Calculated properties

crystal; space group; measured; theory; remark; result
Y₄CdAs₄S; R3m; -; PET-OMat-S (machine-learned potential); -; single-crystal elastic constant C44 4.32 GPa
face-centered cubic platinum; -; C44 = 76.5 GPa (fcc); rev-vdW-DF2; -; single-crystal elastic constant C44 79.44 GPa
Ba₂TiPbO₆; P4mm; -; MACE-MPA-0 (machine-learned potential); -; "single-crystal elastic constant C44 61.25 GPa; Poisson's ratio (Hill) 0.262; longitudinal sound velocity vl (polycrystalline) 5.203 km s⁻¹; transverse sound velocity vt of the polycrystalline aggregate 2.954 km s⁻¹; Debye temperature from elastic constants 396.1 K"
corundum-type thallium sesquioxide; -; -; SevenNet-0 (machine-learned potential); -; "single-crystal elastic constant C44 26.44 GPa; Poisson's ratio (Hill) 0.372; longitudinal sound velocity vl (polycrystalline) 3.812 km s⁻¹; transverse sound velocity vt of the polycrystalline aggregate 1.718 km s⁻¹; Debye temperature from elastic constants 233.6 K"
Hg₃S₂Se; P3m1; -; MACE-MPA-0 (machine-learned potential); -; "single-crystal elastic constant C44 11.49 GPa; Poisson's ratio (Hill) 0.361; longitudinal sound velocity vl (polycrystalline) 2.944 km s⁻¹; transverse sound velocity vt of the polycrystalline aggregate 1.374 km s⁻¹; Debye temperature from elastic constants 150.9 K"
B₄PAs₂Sb; R3m; -; PET-MAD-S 1.6 (machine-learned potential); -; "single-crystal elastic constant C44 101.3 GPa; Poisson's ratio (Hill) 0.170; Vickers hardness (empirical model) 17.06 GPa; longitudinal sound velocity vl (polycrystalline) 7.513 km s⁻¹; transverse sound velocity vt of the polycrystalline aggregate 4.737 km s⁻¹; Debye temperature from elastic constants 640.1 K"
ordered CdGe₀.₅Si₀.₅O₃; R3; -; SevenNet-0 (machine-learned potential); -; "single-crystal elastic constant C44 26.12 GPa; Poisson's ratio (Hill) 0.360; longitudinal sound velocity vl (polycrystalline) 5.876 km s⁻¹; transverse sound velocity vt of the polycrystalline aggregate 2.748 km s⁻¹; Debye temperature from elastic constants 410.8 K"
Ta₃Ti₂C₃Si₂; R3m; -; PET-OMAD-S (machine-learned potential); -; "single-crystal elastic constant C44 23.17 GPa; Poisson's ratio (Hill) 0.388; longitudinal sound velocity vl (polycrystalline) 5.188 km s⁻¹; transverse sound velocity vt of the polycrystalline aggregate 2.222 km s⁻¹; Debye temperature from elastic constants 319.6 K"
CdHgSe2; P3m1; -; SevenNet-0 (machine-learned potential); -; "single-crystal elastic constant C44 9.47 GPa; Poisson's ratio (Hill) 0.386; longitudinal sound velocity vl (polycrystalline) 2.973 km s⁻¹; transverse sound velocity vt of the polycrystalline aggregate 1.281 km s⁻¹; Debye temperature from elastic constants 138.0 K"
ScSbO₃; R3̄; -; MACE-MPA-0 (machine-learned potential); doubtful: it relaxed to a cell whose proportions differ from the given one's by over 8%; "single-crystal elastic constant C44 21.61 GPa; Poisson's ratio (Hill) 0.291; longitudinal sound velocity vl (polycrystalline) 4.420 km s⁻¹; transverse sound velocity vt of the polycrystalline aggregate 2.398 km s⁻¹; Debye temperature from elastic constants 321.1 K"
2H-gallium(III) phosphide; -; "GaP (F-43m): longitudinal speed of sound = 6.32 km/s (298 K), transverse speed of sound = 3.75 km/s; GaP (sphalerite, F-43m): Debye temperature = 446 K; GaP (zincblende, F-43m): Poisson's ratio = 0.307, Knoop hardness = 945 kgf/mm²"; GFN1-xTB (tight binding); -; "single-crystal elastic constant C44 31.73 GPa; Poisson's ratio (Hill) 0.265; Vickers hardness (empirical model) 5.829 GPa; longitudinal sound velocity vl (polycrystalline) 5.701 km s⁻¹; transverse sound velocity vt of the polycrystalline aggregate 3.225 km s⁻¹; Debye temperature from elastic constants 378.1 K"
delta-tantalum mononitride; Fm3̄m; -; PBE; -; "single-crystal elastic constant C44 47.85 GPa; Poisson's ratio (Hill) 0.355; longitudinal sound velocity vl (polycrystalline) 5.603 km s⁻¹; transverse sound velocity vt of the polycrystalline aggregate 2.657 km s⁻¹; Debye temperature from elastic constants 403.1 K"
Mo2Ti3N5; I4/mmm; -; MACE-MPA-0 (machine-learned potential); -; "single-crystal elastic constant C44 56.37 GPa; Poisson's ratio (Hill) 0.352; longitudinal sound velocity vl (polycrystalline) 7.829 km s⁻¹; transverse sound velocity vt of the polycrystalline aggregate 3.737 km s⁻¹; Debye temperature from elastic constants 585.6 K"
Pt₂NI; P4̄m2; -; PET-OMAD-S (machine-learned potential); doubtful: it relaxed to a cell whose proportions differ from the given one's by over 8%; "single-crystal elastic constant C44 4.10 GPa; Poisson's ratio (Hill) 0.451"
CdCoS₂; R3m; -; PET-OMat-S (machine-learned potential); -; "single-crystal elastic constant C44 17.02 GPa; Poisson's ratio (Hill) 0.366; longitudinal sound velocity vl (polycrystalline) 4.574 km s⁻¹; transverse sound velocity vt of the polycrystalline aggregate 2.101 km s⁻¹; Debye temperature from elastic constants 252.3 K"
Hg₂AsCl; R3m; -; SevenNet-0 (machine-learned potential); -; single-crystal elastic constant C44 3.31 GPa
CaCoCO₂; P4/mmm; -; CHGNet 0.3.0 (machine-learned potential); -; "single-crystal elastic constant C44 25.30 GPa; Poisson's ratio (Hill) 0.347; longitudinal sound velocity vl (polycrystalline) 6.871 km s⁻¹; transverse sound velocity vt of the polycrystalline aggregate 3.328 km s⁻¹; Debye temperature from elastic constants 507.0 K"
PtPdNi2; R3m; -; EAM (force field); -; "single-crystal elastic constant C44 52.81 GPa; Poisson's ratio (Hill) 0.359; longitudinal sound velocity vl (polycrystalline) 4.445 km s⁻¹; transverse sound velocity vt of the polycrystalline aggregate 2.084 km s⁻¹; Debye temperature from elastic constants 297.1 K"
Ta₂Fe₃Ga; P6₃/mmc; -; PET-OMat-S (machine-learned potential); -; "single-crystal elastic constant C44 65.50 GPa; Poisson's ratio (Hill) 0.298; longitudinal sound velocity vl (polycrystalline) 5.061 km s⁻¹; transverse sound velocity vt of the polycrystalline aggregate 2.714 km s⁻¹; Debye temperature from elastic constants 378.2 K"
RuCo₄Si₁₀; I4/mmm; -; PET-OMat-S (machine-learned potential); -; single-crystal elastic constant C44 86.66 GPa
Hf3Zr3RuN7; I4mm; -; PET-OMAD-S (machine-learned potential); -; "single-crystal elastic constant C44 103.7 GPa; Poisson's ratio (Hill) 0.262; longitudinal sound velocity vl (polycrystalline) 6.465 km s⁻¹; transverse sound velocity vt of the polycrystalline aggregate 3.674 km s⁻¹; Debye temperature from elastic constants 541.0 K"
ordered Sn₀.₅Ge₀.₅S₀.₅Se₀.₅; P3m1; -; SevenNet-l3i5 (machine-learned potential); -; "single-crystal elastic constant C44 9.34 GPa; Poisson's ratio (Hill) 0.398; longitudinal sound velocity vl (polycrystalline) 2.890 km s⁻¹; transverse sound velocity vt of the polycrystalline aggregate 1.191 km s⁻¹; Debye temperature from elastic constants 134.6 K"
Al₃Ni; Pm3̄m; -; PBE+SOC; -; "single-crystal elastic constant C44 26.03 GPa; Poisson's ratio (Hill) 0.354; longitudinal sound velocity vl (polycrystalline) 6.236 km s⁻¹; transverse sound velocity vt of the polycrystalline aggregate 2.967 km s⁻¹; Debye temperature from elastic constants 410.0 K"
CuNiAl₃; P3m1; -; SevenNet-0 (machine-learned potential); -; "single-crystal elastic constant C44 29.39 GPa; Poisson's ratio (Hill) 0.376; longitudinal sound velocity vl (polycrystalline) 6.065 km s⁻¹; transverse sound velocity vt of the polycrystalline aggregate 2.708 km s⁻¹; Debye temperature from elastic constants 374.0 K"